Computed values

Within PBE+D3(BJ), As substituting for Te in a sheet of TlGaSeTe (11.1% As) (remark: doubtful) is found to have an E_vac − EF of 4.7 eV. Within DFT-PBEsol, the (010) surface of Zr2NbCN2 (Imm2) (9.0 Å film) is found to have an E_vac − EF of 2.8 eV. an arsenopyrite-type cobalt diantimonide(001) slab (8.6 Å film) was studied in DFT (LDA) (remark: doubtful), where its E_vac − EF equals 4.7 eV. Within DFT-PBEsol, the (110) surface of ZrTiN2 (P4/mmm) (8.9 Å film) is found to have an E_vac − EF of 2.4 eV. The (100) surface of Cr2Tl (I4/mmm) (4.5 Å film) was studied in DFT-PBE (remark: doubtful), where its E_vac − EF equals 4.2 eV. Within MS2, a slab cut parallel to the (100) plane of CoNi3Si4 (about 8 Å thick (on the ordered crystal's own axes)) is found to have an E_vac − EF of 5.1 eV. Within DFT (LDA), a 2D slab of ordered FeS0.5Se0.5 (#11) (2 layers) (remark: doubtful) is found to have an E_vac − EF of 4.9 eV. The (100) surface of CoNiB2 (Pmn21) (5.9 Å film) was studied in DFT-PBEsol, where its E_vac − EF equals 5.3 eV. a CNbTa(11-20) slab (#156) (7.8 Å film) was studied in DFT (LDA), where its E_vac − EF equals 3.4 eV. Within DFT-PBE, a CoHfNiSi2(100) slab (#119) (5.5 Å film) is found to have an E_vac − EF of 4.3 eV. Within rev-vdW-DF2, a 2D slab of hafnium silicon telluride (under +0.5% of biaxial strain in its plane) (remark: doubtful) is found to have an E_vac − EF of 4.7 eV. Within DFT-PBEsol, an ordered Hf0.6Zr0.4N(010) slab (#71) (9.0 Å film) is found to have an E_vac − EF of 2.2 eV. Within DFT-PBE, a 2D slab of MoReS4Se4W2 is found to have an E_vac − EF of 3.8 eV. a silver(001) slab (4.0 Å film) was studied in DFT-PBEsol, where its E_vac − EF equals 4.6 eV. Measurements on it find a work function of 4.64 eV (fcc, single crystal, (001) face). A (100) film of TaAs (about 9 Å thick, with Ge for the outermost As) was studied in SCAN, where its E_vac − EF equals 4.8 eV. a Fe3MnNiPt(110) slab (#99) (7.2 Å film) was studied in DFT-PBEsol (remark: doubtful), where its E_vac − EF equals 4.8 eV.